aqueous oxidation of the Si-Si bond of Si(OSiH3)(SiH3)(OH)-SiH3 (a cluster model of silicon with oxygen) by H2O2, 3 additional explicit water molecules, 1 M etchant, stepwise oxidation; ωB97M-V/C-PCM//B3LYP-D4 (remark: this method missed its lab check); largest free energy barrier at 25 °C measured from the reactants or any preceding minimum 98.5 kJ/mol; log10 of the per-bond transition state theory rate in s⁻¹ at 25 °C in 1 M etchant -4.5